Computed values

formula & case & functional & remark & result \\
\hline
amorphous SiO2 with 4.1 OH per nm² & reaction O-[C5H13O2Si]* + MoF6 → O-MoF5* + [C5H13O2Si]F at a full inhibitor layer of trimethoxy(propyl)silane (bound by Si(nPr)(OMe)3 + H* → SiC5H13O2* + CH4O; 2.8 per nm²), less one molecule per cell,, 1.45 nm² cell, gas at 10 Pa & transition-state theory on HSE06-D3(BJ)//r2SCAN+rVV10 & not checked against measurements; from a constrained structure, not a true saddle; one patch of a glass that a learned potential made; the slab has a lower form; with estimated vibrations & log10 of the rate constant from the adsorbed state in s⁻¹ at 400 °C -3.7 \\
Cu(100), with half a layer of Cl in fourfold hollows (c(2×2)) & reaction SiMe3(NMe2) → C5H14NSi* + H* (by C-H scission, with the H going to the surface's Cl; SiMe3(NMe2) = (dimethylamino)trimethylsilane), 1.01 nm² cell, gas at 10 Pa & transition-state theory on rev-vdW-DF2//r2SCAN+rVV10 & this method missed its lab check on sticking probabilities; with estimated vibrations & log10 of the rate constant from the adsorbed state in s⁻¹ at 250 °C -6.3 \\